Calculated properties

Li$_4$PCl (space group R$\bar{3}$m), -1% biaxial strain in the (0001) plane
functional: MACE-MPA-0 (machine-learned potential)
strain energy: 1.079 meV/atom
average in-plane stress (tensile positive): -0.908 GPa

SnGe$_4$Si (space group C2), +1.8% shear strain between [100] and [010]
functional: PET-OMAD-S (machine-learned potential)
strain energy: 1.030 meV/atom
σ$_{shear}$: 0.850 GPa

Ta$_3$W$_4$ (space group R3), +4.5% shear strain between [1-100] and [11-20]
functional: EAM (force field)
strain energy: 12.56 meV/atom
σ$_{shear}$: 5.476 GPa

Pd2GeSi (space group P21/m), +0.75% biaxial strain in the (010) plane
functional: SevenNet-l3i5 (machine-learned potential)
strain energy: 0.451 meV/atom
average in-plane stress (tensile positive): 0.615 GPa

Sn2Si3Ge5 (space group Cm), +2.4% biaxial strain in the (100) plane
functional: PET-OMAD-S (machine-learned potential)
strain energy: 10.46 meV/atom
average in-plane stress (tensile positive): 2.846 GPa

Mn$_3$AuZn$_2$ (space group Cmmm), +1.6% uniaxial strain along [001]
functional: MACE-MPA-0 (machine-learned potential)
strain energy: 0.629 meV/atom
uniaxial stress (tension positive): 0.867 GPa

LaY$_3$O$_6$ (space group Cm), +1.6% uniaxial strain along [001]
functional: PBEsol
strain energy: 0.608 meV/atom
uniaxial stress (tension positive): 0.951 GPa

SrBaTi$_2$O$_6$ (space group P4/mmm), +2% biaxial strain in the (001) plane, other dimensions held
functional: r²SCAN+D3(BJ)
strain energy: 13.02 meV/atom
average in-plane stress (tensile positive): 8.086 GPa